Simulation summary

With PET-OMAD-S (machine-learned potential), we obtain for monoclinic Ti₇NbN₈ [C2/m] (+2% axial strain along [100] at fixed cross-section) a ΔE vs. the undeformed cell of 4.889 meV per atom and a uniaxial stress (tension positive) of 8.079 GPa.
With DFT-PBEsol, we obtain for monoclinic Na₄RuIrO₆ [C2] (at p = 6 GPa) a d_max from Ir to its first coordination shell of 2.037 Å and a volume strain εV of -5.114 %.